DFT results

Q: What does DD-PBE0 on HSE06 geometries give for interstitial Au in wurtzite GaN (space group P63mc) (charge +2, spin 1/2, about Cs symmetry, nucleus: Ga with 4 N at 1.94 to 1.96 Å, 3.24 Å from the atom with the most spin) (remark: the isotropic part lacks core polarization)?
A: The ⁶⁹Ga isotropic hyperfine coupling is -5.82 MHz and the b(⁶⁹Ga) (axial hf term, A∥ = a + 2b) is 0.41 MHz.